First-principles data

* α-gallium nitride, pair made of a Ge-for-Ga substitution and a Cd-for-Ga substitution, charge +1, spin 1/2, about C1 symmetry, nucleus: Ga with 4 N at 1.93 to 1.95 Å, 1.95 Å from the atom with the most spin, the higher in isotropic coupling's size of 2 such: HSE06 hybrid DFT quadrupole coupling eQVzz/h of ⁶⁹Ga 14.2 MHz, field-gradient asymmetry η 0.27, net spin on the atom (in its Voronoi cell) -0.007 electrons, net s spin on the atom (in its PAW sphere) -0.005 electrons, net p spin on the atom (in its PAW sphere) -0.009 electrons, net d spin on the atom (in its PAW sphere) 0.007 electrons
* beta-gallium oxide (No. 12), pair made of a Sn-for-Ga substitution and a Be-for-Ga substitution, charge +1, spin 1/2, on the Ga site with 4 O at a mean 1.84 Å and the Ga site with 6 O at a mean 2.00 Å, about Cs symmetry, nucleus: Ga with 6 O at 1.94 to 2.09 Å, 4.18 Å from the atom with the most spin, mean of 2 alike: r2SCAN on HSE06 geometries quadrupole coupling eQVzz/h of ⁶⁹Ga 9.38 MHz, net spin on the atom (in its Voronoi cell) 0.000 electrons